Simulation summary

crystal, system, theory, remark, ¹⁷O NMR quadrupolar coupling parameter C_Q [MHz], quadrupolar asymmetry parameter ηQ
amorphous InGaZnO4, "O atom (bonded to 2 In and 1 Ga; 2.82 Å from the defect) at an O vacancy (charge 0; the missing O was bonded to 3 In and 1 Zn; nearest metals In at 1.5 Å, In at 2.0 Å, In at 2.4 Å, Zn at 2.5 Å and Zn at 3.1 Å)", DFT-r2SCAN, such values missed their lab check; a learned potential made the glass, 3.48, 0.28